{"compound": "NO(ads) on Ir(211)", "system": "supercell area of 1.09 nm²", "method": "r2SCAN+rVV10//rev-vdW-DF2", "integral adsorption energy per adsorbate at 12.8 nm⁻² (negative if bound) [eV]": -2.05, "integral adsorption energy per adsorbate at 13.7 nm⁻² (negative if bound) [eV]": -1.93, "integral adsorption energy per adsorbate at 14.6 nm⁻² (negative if bound) [eV]": -1.82, "integral adsorption energy per adsorbate at 16.4 nm⁻² (negative if bound) [eV]": -1.64}